O vacancy with 2 La in place of Zr and Hf beside it near the interface of orthorhombic Hf0.5Zr0.5O2(100) on amorphous SiO2, 0.7 Å from interface 1, on the orthorhombic Hf$_{0.5}$Zr$_{0.5}$O$_{2}$ side / HISS (remark: one site in one model; a hybrid's energy for a metal is a doubtful reference; not checked against measurements) / passivation reaction energy (negative if exothermic) exchanging atoms with double hcp La, hcp Zr and hcp Hf (Fermi level at mid-gap of orthorhombic Hf0.5Zr0.5O2) 1.04 eV